{"compound": "Pm-3n V3Si(110) on F-43m CdS(110)", "method": "r2SCAN+rVV10", "d_min (film–substrate) [angstrom]": 2.31, "interface dipole [eV]": -0.638}
{"compound": "Fm-3m NbN(100) deposited on P-1 Ca2V2O7(100)", "method": "r2SCAN+rVV10", "d_min (film–substrate) [angstrom]": 2.02, "interface dipole [eV]": -1.05}
{"compound": "P63/mmc Mg(10-10) on I222 Ag2BaSnSe4(001), fit 4", "method": "r2SCAN+rVV10", "d_min (film–substrate) [angstrom]": 2.54, "interface dipole [eV]": -0.841}
{"compound": "Fm-3m NbN(100) deposited on P-4m2 Ga2AsP(100) [zincblende (110)]", "method": "r2SCAN+rVV10", "d_min (film–substrate) [angstrom]": 2.56, "interface dipole [eV]": -1.84}
{"compound": "Fd-3m LiZn(111) deposited on R-3m Ge4As2Te7(0001)", "method": "r2SCAN+rVV10", "d_min (film–substrate) [angstrom]": 2.77, "interface dipole [eV]": -1.35}
{"compound": "Fm-3m Pt(111) on Fm-3m Na2Se(111)", "method": "r2SCAN+rVV10", "d_min (film–substrate) [angstrom]": 2.60, "interface dipole [eV]": 3.71}
{"compound": "P63/mmc Ti2GaC(0001) on P41212 MgAs4(100)", "method": "r2SCAN+rVV10", "d_min (film–substrate) [angstrom]": 2.44}
{"compound": "Im-3m W(110) on Pca21 HfO2(110), fit 3", "method": "r2SCAN+rVV10", "d_min (film–substrate) [angstrom]": 2.02, "interface dipole [eV]": 2.15}
{"compound": "P6_3/mmc Be(0001) deposited on P-3m1 CaMg2Bi2(0001)", "method": "r2SCAN+rVV10", "d_min (film–substrate) [angstrom]": 2.42, "interface dipole [eV]": 1.83}
{"compound": "Im-3m Nb(100) deposited on Fm-3m Xe(100)", "method": "r2SCAN+rVV10", "d_min (film–substrate) [angstrom]": 3.53, "interface dipole [eV]": 1.18}
{"compound": "Pm-3m NiAl(110) on I-42d AgAlTe2(110)", "method": "r2SCAN+rVV10", "d_min (film–substrate) [angstrom]": 2.30, "interface dipole [eV]": 0.480}
{"compound": "Fm-3m TaC(100) deposited on P4_2/mnm CoF2(110)", "method": "r2SCAN+rVV10", "d_min (film–substrate) [angstrom]": 2.14, "interface dipole [eV]": -1.51}
{"compound": "Fm-3m Al(110) deposited on R3m RbIO3(11-20)", "method": "r2SCAN+rVV10", "d_min (film–substrate) [angstrom]": 1.78, "interface dipole [eV]": 0.116}
{"compound": "Fm-3m Ag(100) on P42/nmc Zn3P2(001)", "method": "r2SCAN+rVV10", "d_min (film–substrate) [angstrom]": 2.54, "interface dipole [eV]": 0.149}
{"compound": "P4_2/mnm MoO2(100) deposited on Fm-3m PbS(111)", "method": "r2SCAN+rVV10", "d_min (film–substrate) [angstrom]": 2.71, "interface dipole [eV]": 1.62}
{"compound": "P4/nmm HfSiS(001) on Fm-3m Cs2TeCl6(100), fit 2", "method": "r2SCAN+rVV10", "d_min (film–substrate) [angstrom]": 3.20, "interface dipole [eV]": 0.310}